First-principles data

We ran transition-state theory on rev-vdW-DF2//r2SCAN+rVV10 on the reaction O-H* + Hf(NMe2)4 → O-Hf(NMe2)3* + HNMe2 (Hf(NMe2)4 = tetrakis(dimethylamido)hafnium) on hydroxylated monoclinic ZrO2(-111), with 4.5 bridging OH per nm² (1.33 nm² cell, gas at 10 Pa) (remark: this method missed its lab check on sticking probabilities) and found that its log10(k_rev/s⁻¹) at 250 °C is 7.0 and its base-10 logarithm of the reactive sticking coefficient, 250 °C is 0.0.

We ran transition-state theory on rev-vdW-DF2//r2SCAN+rVV10 on the reaction O-H* + MoOCl4 → O-MoOCl3* + HCl on amorphous Si2N2O with 1.7 NH2, 3.4 OH and 3.4 NH per nm² (1.18 nm² cell, gas at 10 Pa) (remark: this method missed its lab check on sticking probabilities; its edge-sharing tetrahedra may be unusually reactive; one patch of a glass that a learned potential made; the adsorbed by-product has given its proton to another atom; the slab has a lower form) and found that its log10(k_rev/s⁻¹) at 250 °C is 9.5.

We ran transition-state theory on rev-vdW-DF2//r2SCAN+rVV10 on the reaction benzaldehyde → C7H5O* + H* (by C-H scission, on the surface's metal atoms) on clean (100)-oriented TiN surface (1.16 nm² cell, gas at 10 Pa) (remark: this method missed its lab check on sticking probabilities; the product is barely a minimum) and found that its log10(k_rev/s⁻¹) at 250 °C is 12.8.

We ran transition-state theory on HSE06-D3(BJ)//r2SCAN+rVV10 on the reaction O-H* + Mo(NMe2)4 → O-Mo(NMe2)3* + HNMe2 (Mo(NMe2)4 = tetrakis(dimethylamido)molybdenum) on a-TiO2 with a surface OH coverage of 4.1 per nm² (1.46 nm² cell, gas at 10 Pa) (remark: r2SCAN+rVV10 missed its lab check on sticking probabilities; a lower path may exist; one patch of a glass that a learned potential made) and found that its log10(k_rev/s⁻¹) at 250 °C is 5.4 and its base-10 logarithm of the reactive sticking coefficient, 250 °C is 0.0.

When the reaction C4H10O3P* + H2O → BuPO3H2 + OH* at a full inhibitor layer of butylphosphonic acid (bound by BuPO3H2 → PC4H10O3* + ½ H2; 5.4 per nm²) on bare Cu(111) (1.48 nm² cell, gas at 10 Pa) is calculated with transition-state theory on r2SCAN+rVV10 (remark: this method missed its lab check on layers' densities and losses; other bonds change too), the log10(k_rev/s⁻¹) at 250 °C is 8.6, the activation energy from the local Arrhenius slope for gaseous product desorption at 250 °C is 1.57 eV, the log10 of the product desorption prefactor in s⁻¹ (250 °C) is 20.9, the log10 of the desorption rate constant of the gaseous product in s⁻¹ at 250 °C is 5.8 and the base-10 logarithm of the reactive sticking coefficient, 250 °C is -11.9.

We ran transition-state theory on rev-vdW-DF2//r2SCAN+rVV10 on the reaction Mo(PhEt)2 → Mo(PhEt)* + PhEt* (Mo(PhEt)2 = bis(ethylbenzene)molybdenum) on clean Pt(111) surface (1.07 nm² cell, gas at 10 Pa) (remark: this method missed its lab check on sticking probabilities; from a constrained structure, not a true saddle; its electronic state is in doubt; with estimated vibrations) and found that its log10(k_rev/s⁻¹) at 250 °C is 0.8.

We ran transition-state theory on optB88-vdW//r2SCAN+rVV10 on the reaction O-H* + HfCp(NMe2)3 → O-Hf(C5H5)(NMe2)2* + HNMe2 (HfCp(NMe2)3 = (cyclopentadienyl)tris(dimethylamido)hafnium) at a full inhibitor layer of methanethiol (bound by MeSH + OH* → CH3S* + H2O; 3.3 per nm²), less one molecule per cell, on a-HfO2 with a surface OH coverage of 6.7 per nm² (1.19 nm² cell, gas at 10 Pa) (remark: not checked against measurements; a spectator ligand has slipped on or left its metal; one patch of a glass that a learned potential made; with estimated vibrations) and found that its log10(k_rev/s⁻¹) at 250 °C is 10.8.

We ran transition-state theory on rev-vdW-DF2//r2SCAN+rVV10 on the reaction SiMe(NMe2)3 → SiMe(NMe2)2* + NMe2* (SiMe(NMe2)3 = tris(dimethylamino)(methyl)silane) on clean Mo(110) surface (1.12 nm² cell, gas at 10 Pa) (remark: this method missed its lab check on sticking probabilities; the saddle may be that of another motion) and found that its log10(k_rev/s⁻¹) at 250 °C is -4.2 and its base-10 logarithm of the reactive sticking coefficient, 250 °C is 0.0.

When the reaction O-H* + AlMe3 → O-AlMe2* + CH4 (AlMe3 = trimethylaluminium) on a-Al2O3 with a surface OH coverage of 7.2 per nm² (1.11 nm² cell, gas at 10 Pa) is calculated with transition-state theory on HSE06-D3(BJ)//r2SCAN+rVV10 (remark: r2SCAN+rVV10 missed its lab check on sticking probabilities; a lower path may exist; one patch of a glass that a learned potential made; the slab has a lower form), the log10(k_rev/s⁻¹) at 250 °C is -7.9 and the base-10 logarithm of the reactive sticking coefficient, 250 °C is 0.0.

When the reaction HfCp(NMe2)3 → C11H22HfN3* + H* (by C-H scission; HfCp(NMe2)3 = (cyclopentadienyl)tris(dimethylamido)hafnium) at a full inhibitor layer of 3-hexyne (bound by hexyne → C6H9* + ½ H2; 3.4 per nm²) on clean W(110) surface (1.48 nm² cell, gas at 10 Pa) is calculated with transition-state theory on optB88-vdW//r2SCAN+rVV10 (remark: not checked against measurements; a product has no bond to the surface, and might desorb; with estimated vibrations), the log10(k_rev/s⁻¹) at 250 °C is -2.9.

When the reaction N-H* + Mo(NMe2)4 → N-Mo(NMe2)3* + HNMe2 (Mo(NMe2)4 = tetrakis(dimethylamido)molybdenum) at a full inhibitor layer of acetic acid (bound by AcOH + NH2* → C2H3O2* + NH3; 4.3 per nm²) on amorphous Si3N4 with 4.3 NH2 and 4.3 NH per 100 Å² of surface (1.16 nm² cell, gas at 10 Pa) is calculated with transition-state theory on HSE06-D3(BJ)//r2SCAN+rVV10 (remark: not checked against measurements; its edge-sharing tetrahedra may be unusually reactive; its electronic state is in doubt; one patch of a glass that a learned potential made; the slab has a lower form; with estimated vibrations), the log10(k_rev/s⁻¹) at 250 °C is 8.8.

When the reaction MoOCl4 → MoOCl3* + Cl* on bare Co(0001) (0.84 nm² cell, gas at 10 Pa) is calculated with transition-state theory on r2SCAN+rVV10 (remark: this method missed its lab check on sticking probabilities; a lower path may exist; its electronic state is in doubt; with estimated vibrations), the log10(k_rev/s⁻¹) at 250 °C is 4.7.

When the reaction C5H13O2Si* → C3H7* + C2H6O2Si* at a full inhibitor layer of trimethoxy(propyl)silane (bound by Si(nPr)(OMe)3 → SiC5H13O2* + CH3O*; 1.3 per nm²) on bare C54-TiSi2(001) (1.57 nm² cell) is calculated with transition-state theory on r2SCAN+rVV10 (remark: this method missed its lab check on layers' densities and losses; other bonds change too; the products may lie far above their lowest places; the slab has a lower form), the log10(k_rev/s⁻¹) at 250 °C is 4.3.

When the reaction N-H* + MoCl5 → N-MoCl4* + HCl on AlN(0001) with 75% of the surface Al atoms bearing NH2 and 25% bearing NH3 (1.00 nm² cell, gas at 10 Pa) is calculated with transition-state theory on rev-vdW-DF2//r2SCAN+rVV10 (remark: this method missed its lab check on sticking probabilities; a lower path may exist; a proton moves first, over the path's highest saddle; other bonds change too; the polar slab has an unscreened field), the log10(k_rev/s⁻¹) at 250 °C is -2.1 and the base-10 logarithm of the reactive sticking coefficient, 250 °C is -4.6.

When the reaction [C2H3O2]* + MoO2Cl2 → Cl* + [C2H3O2]MoO2Cl* at a full inhibitor layer of acetic acid (bound by AcOH → C2H3O2* + ½ H2; 7.6 per nm²), less one molecule per cell, on clean Ru(0001) surface (1.57 nm² cell, gas at 10 Pa) is calculated with transition-state theory on rev-vdW-DF2//r2SCAN+rVV10 (remark: not checked against measurements; from a constrained structure, not a true saddle; the top may be a constrained point on the way into the layer; with estimated vibrations), the log10(k_rev/s⁻¹) at 400 °C is 10.8.

When the reaction MoO2Cl2 → MoO2Cl* + Cl* on bare tetragonal W2N(001), of the β-Mo2N type (1.46 nm² cell, gas at 10 Pa) is calculated with transition-state theory on rev-vdW-DF2//r2SCAN+rVV10 (remark: this method missed its lab check on sticking probabilities; a lower path may exist; its electronic state is in doubt; the product is barely a minimum; the slab has a lower form), the log10(k_rev/s⁻¹) at 250 °C is 12.1.

When the reaction [C5H7O2]* + Hf(NMe2)4 → NMe2* + [C5H7O2]Hf(NMe2)3* (Hf(NMe2)4 = tetrakis(dimethylamido)hafnium) at a full inhibitor layer of acetylacetone (enol) (bound by Hacac + OH* → C5H7O2* + H2O; 2.8 per nm²) on Cu2O(100) with bridging OH at an areal density of 5.6/nm², standing in for copper's native oxide (1.43 nm² cell, gas at 10 Pa) is calculated with transition-state theory on rev-vdW-DF2//r2SCAN+rVV10 (remark: not checked against measurements; a surface atom is drawn up, over an unknown barrier; from a constrained structure, not a true saddle; in the adsorbed product the ligand only bridges to the surface; with estimated vibrations), the log10(k_rev/s⁻¹) at 250 °C is 1.6.

When the reaction O-H* + Hf(NMe2)4 → O-Hf(NMe2)3* + HNMe2 (Hf(NMe2)4 = tetrakis(dimethylamido)hafnium) at a full inhibitor layer of 1,2,4-triazole (bound by triazole + OH* → C2H2N3* + H2O; 3.4 per nm²), less one molecule per cell, on a-SiO2 with a surface OH coverage of 4.1 per nm² (1.45 nm² cell, gas at 10 Pa) is calculated with transition-state theory on r2SCAN+rVV10 (remark: not checked against measurements; from a constrained structure, not a true saddle; one patch of a glass that a learned potential made; the slab has a lower form; with estimated vibrations), the log10(k_rev/s⁻¹) at 250 °C is 10.4 and the base-10 logarithm of the reactive sticking coefficient, 250 °C is 0.0.

When the reaction MoCl5 → MoCl4* + Cl* at a full inhibitor layer of acetylacetone (enol) (bound by Hacac + OH* → C5H7O2* + H2O; 3.1 per nm²) on a-Ta2O5 with a surface OH coverage of 4.7 per nm² (1.27 nm² cell, gas at 10 Pa) is calculated with transition-state theory on optB88-vdW//r2SCAN+rVV10 (remark: not checked against measurements; a product has no bond to the surface, and might desorb; a surface atom is drawn up, over an unknown barrier; from a constrained structure, not a true saddle; one patch of a glass that a learned potential made; other bonds change too; the slab has a lower form; with estimated vibrations), the log10(k_rev/s⁻¹) at 400 °C is -1.0.

When the reaction Si-H* + MoOCl4 → Si-Cl* + MoHOCl3 on 4H-SiC(0001), with one H on each top Si atom (0.98 nm² cell, gas at 10 Pa) is calculated with transition-state theory on r2SCAN+rVV10 (remark: this method missed its lab check on sticking probabilities; on the hexagonally stacked one of this polytype's two terraces; with estimated vibrations), the log10(k_rev/s⁻¹) at 250 °C is -8.6 and the base-10 logarithm of the reactive sticking coefficient, 250 °C is -19.2.

We ran transition-state theory on r2SCAN+rVV10 on the reaction C5H7O2* + H2O → Hacac + OH* at a full inhibitor layer of acetylacetone (enol) (bound by Hacac + OH* → C5H7O2* + H2O; 2.8 per nm²) on wurtzite CoO(0001) with 5.7 bridging OH per nm² (a model of native cobalt oxide) (1.40 nm² cell, gas at 10 Pa) (remark: this method missed its lab check on layers' densities and losses; a higher saddle may lie on the way; a lower path may exist; the saddle may be that of another motion) and found that its log10(k_rev/s⁻¹) at 250 °C is 12.4 and its base-10 logarithm of the reactive sticking coefficient, 250 °C is -9.8.